Calculated properties

GGA-PBEsol predicts that interfacial Ni at coincident Cu(111)/Ru(0001) (0.72 nm² of interface per solute atom, supercell with 13:12 surface cells, rotation angle 16.1°, in-plane strains in Ru of -2.7% and -2.7%) (remark: not checked against measurements; an idealized interface, with no sites tried inside the Ru) has a min E_seg vs. substitutional solute in bulk Cu (E_seg < 0: segregation favored) of -0.05 eV.
GGA-PBEsol gives an As dopant on a P site (AsP) in InP (uncharged) an onsite force constant Φii of the arsenic atom along any direction of 9.9 eV/Å².
r2SCAN+rVV10 predicts that O-deficient, Gd-doped monoclinic HfO2 (P21/c), 6.25% of cation sites holding Gd and 1.56% of O sites empty for charge neutrality (0 GPa, Hf30Gd2O63 quasirandom supercell, single configuration) has a mean Born charge of gadolinium of 3.93 e, a mean Born charge of hafnium of 5.11 e and a mean Born charge of oxygen of -2.56 e.
r2SCAN+rVV10 predicts that the etch step *AlI2 + *I → AlI3(g) (the Al is an adatom, and takes I from the terrace) on Al(111) with 0.9 I per nm² on its terrace (1.10 nm² cell) (remark: not checked against measurements; a higher saddle may lie on the way) has a forward activation energy of 0.03 eV, a reverse barrier from the adsorbed products of 0.27 eV and an effective barrier including desorption, defined as the largest rise from any state to a later state of 1.72 eV.
HSE06//r2SCAN+rVV10 gives the reaction H(surface) + 1/2 F2(g) → F(surface) + 1/2 H2(g) on 4H-SiC(0001), with one H on each top Si atom, after replacing 6.1 H per nm² by F (0.98 nm² supercell) (remark: r2SCAN+rVV10 missed its lab check on metals; on the hexagonally stacked one of this polytype's two terraces) an average ΔE of reaction over the coverage range from zero to the present coverage of -4.05 eV.
ωB97M-V//ωB97X-D3(BJ) predicts that gaseous C5F12 (name: perfluoropentane) has a F 2p character of the orbital vacated on vertical ionization of 57 %, a C 2p character of the orbital vacated on vertical ionization of 37 % and a hole-orbital RMS radius (vertical ionisation) of 2.1 Å.
DD-PBE0 predicts that a-In-Ga-Zn-O (In:Ga:Zn = 3:1:2) containing an H_i defect (number of atoms: 168, sample index: 1, Fermi level: CBM, reference: ½H2) (remark: a learned potential made the glass; not checked against measurements) has a site-minimum formation energy, charge +1 of -1.00 eV, a most-stable-site formation energy (charge -1, only hydridic H counted at -1) of 0.55 eV and a defect formation energy at the lowest-energy site (q = -1, OH beside two trapped electrons) of 0.34 eV.
scalar-relativistic ωB97M-V predicts that a pair of neutral Ti and Pb atoms in vacuum (lowest electronic state found, relative to the separated-atom limit) (remark: not checked against measurements) has an interaction energy ΔE_int at 0.7 Å of 770.9 eV, an interaction energy ΔE_int at 0.8 Å of 464.8 eV and an interaction energy ΔE_int at 0.9 Å of 293.2 eV.
HSE06 on r2SCAN geometries predicts that an In atom (bonded to 5 O; 2.58 Å from the defect) at interstitial H (charge +1; as a hydroxyl; nearest metals Zn at 2.5 Å, In at 2.6 Å, Zn at 2.6 Å, Zn at 2.6 Å and Zn at 2.6 Å) in In-Zn-O in the amorphous phase (In:Zn at. ratio 1:3) (remark: such values missed their lab check, which had only other elements; a learned potential made the glass) has a C_Q (e²qQ/h) of ¹¹⁵In of 291 MHz.
ωB97M-V without VV10//ωB97X-D3(BJ) predicts that gaseous SiMe2Br (name: bromodimethylsilicon) (remark: not checked against measurements) has a mean static electronic polarizability ⟨α⟩ of 11.8 Å3.
harmonic transition-state theory on r2SCAN+rVV10//rev-vdW-DF2 gives the decomposition of adsorbed SiI2OC(CH3)(CHC(CH3)(O)) to adsorbed acetylacetonate and adsorbed SiI2 on the silicon-terminated (011) surface of IrSi (indexed with b < a < c) (acac: acetylacetonate) (remark: the same calculation in rev-vdW-DF2 missed its lab check on barriers) a log10 of the forward rate constant in s⁻¹ at 200 °C of 0.2, a log10 of the forward rate constant in s⁻¹ at 300 °C of 2.8, a log10 of the forward rate constant in s⁻¹ at 400 °C of 4.6 and a log10 kb (s⁻¹ per site, unit coverages) at 300 °C of 2.3.
scalar-relativistic CCSD(T) gives a pair of neutral I and Ta atoms in vacuum (lowest-energy state found, classical scattering from the repulsive branch, as a function of c.m. collision energy) (remark: not checked against measurements; less sure, as one determinant describes the pair poorly) a momentum transfer cross-section σmt at a collision energy of 100 eV of 5.87 Å², a momentum transfer cross-section σmt at a collision energy of 300 eV of 3.74 Å² and a momentum transfer cross-section σmt at a collision energy of 1000 eV of 2.11 Å².
LC-ωPBE-D3(BJ)/SMD//B3LYP-D4 predicts that the process SiF3(NHSiH3) + NH2OH → SiF3(ONH2) + SiH3(NH2) in the aqueous phase (non-ionized species at 1 mol·L⁻¹ in pure water, solvent not modeled explicitly) (remark: checked against only a few measurements) has a ΔrG(25 °C) of -5.6 kJ mol⁻¹.
optB88-vdW//rev-vdW-DF2 gives the elementary step *SiH2Cl2 → *SiHCl2 + *H on Si-terminated C54-TiSi2(111) in the presence of 3.7 preadsorbed N(CH3)2 per nm² (supercell area of 1.36 nm²) (remark: the same calculation in rev-vdW-DF2 missed its lab check on clean surfaces' barriers; an adsorbed state may be short-lived; it may split as it lands; the layer rearranges into a higher form than its reference, and a lower one may exist) an activation barrier relative to the adsorbed reactant of 0.49 eV.
ωB97M-V//ωB97X-D3(BJ) predicts that the reaction SnH3(OH)(g) + e⁻ → SnH3⁺(g) + OH⁻(g) + e⁻ (remark: not checked against measurements) has a minimum energy thermochemically required for the reaction at 0 K of 9.68 eV.
RPBE//rev-vdW-DF2 gives iodine transfer from adsorbed SiClI2 to the Si-terminated (10-11) surface of hexagonal MoSi2 to form adsorbed SiClI (remark: not checked against measurements; the surface itself rearranges) a reaction energy with each species adsorbed separately of -0.79 eV.
ωB97X-D3(BJ) predicts that gaseous In(CF3)3⁺ (doublet, cation of: tris(trifluoromethyl)indium) has an E_ZPE of 1.117 eV.
rev-vdW-DF2 on r2SCAN+rVV10 geometries gives Co adatom on freestanding pristine h-BN monolayer, biaxially stretched by 4% (remark: not checked against measurements; assumes that the spin changes freely) an energy barrier for passing through the monolayer from the landing site of 3.39 eV.
PBE0-D3(BJ)//ωB97X-D3(BJ) gives gaseous HfBr (name: hafnium monobromide) (remark: not checked against measurements) a vertical EA of 0.63 eV, an AEA of 0.71 eV and a first VDE of the corresponding monoanion of 0.83 eV.
RPA@PBEsol//r2SCAN+rVV10 gives AlCl3 adsorbed on the bare (0001) facet of Ru (molecular adsorption, coverage 0.99 nm⁻²) (remark: not checked against measurements; counts from the monomer, though the vapour can be largely dimers; at best metastable, as a reacted form is lower in r2SCAN+rVV10) an adsorption energy E_ads (negative = exothermic) of -2.02 eV.
r2SCAN+rVV10 gives a single iridium adatom on a bare TiN(100) surface (remark: this method missed its lab check on barriers) an Ed (hopping, easiest direction) of 0.582 eV.
LAK on r2SCAN geometries predicts that an O atom (bonded to 4 Zn; 3.24 Å from the defect) at an O vacancy holding two H (charge +2; as one H on metal and a hydroxyl; the missing O was bonded to 1 Ga and 3 Zn; nearest metals Ga at 1.8 Å, Zn at 2.1 Å, Zn at 2.3 Å, Zn at 2.8 Å and Zn at 3.3 Å) in a-InGaZnO (In:Ga:Zn = 1:3:6) (remark: such values missed their lab check; a learned potential made the glass; the structure isn't a minimum in HSE06) has a nuclear quadrupole coupling constant C_Q of ¹⁷O of -2.28 MHz.
DD-r2SCAN predicts that a C dopant on an O site (CO) in β-Ga2O3 (O site with Ga coordination number 3 and average bond distance 1.87 Å, supercell moment 1 μB for charge +5, 0 μB for charge +4) (remark: it has rearranged away from the named sites; the same atoms are lower as another defect; an unsure charge correction; such values missed their lab check) has a vertical emission energy for radiative capture of an electron by the defect in charge state +5 of 1.81 eV.
HSE gives a Pd interstitial defect (Pd(i)) in polar orthorhombic HfO2 (Pca21) (remark: a lower state may be missing; less sure for a partly filled d or f shell; the host's gap may be too narrow; this method missed its lab check) a trap level Et − Ev (4+/2+) of 1.07 eV, a trap depth Ec − Et (4+/2+) of 5.01 eV, a trap level Et − Ev (2+/+) of 2.46 eV, a trap depth Ec − Et (2+/+) of 3.62 eV, a trap level Et − Ev (+/0) of 2.93 eV and a donor ionization energy (+/0) of 3.14 eV.